- polar orthorhombic HfO$_2$ (space group 29) with cation-site Gd at 6.25% and compensating O vacancies on 1.56% of the O sublattice, (001) epitaxial film, -1% biaxial strain, alloy modeled by one Hf$_{30}$Gd$_2$O$_{63}$ SQS, polarization reversal of 32 formula units along the lowest path found without constraints: DFT-PBEsol (remark: not checked against measurements; the path passes a structure below both polar states) switching barrier 30.0 meV per formula unit
- HfO$_2$ (polar orthorhombic, No. 29) doped with Y and Nb on 6.25% and 6.25% of the cation sites respectively, Hf$_{28}$Y$_2$Nb$_2$O$_{64}$ SQS (one configuration), (001) film strained biaxially by 0%, collective polarization reversal, anions crossing the cation planes, Pbcm-mediated: DFT-PBEsol (remark: not checked against measurements) switching barrier 160.5 meV per formula unit, energy of the reversed state relative to the start, with the dopants left in place 0.8 meV per formula unit, spontaneous polarization (half the charge switched along c) 67.7 μC/cm²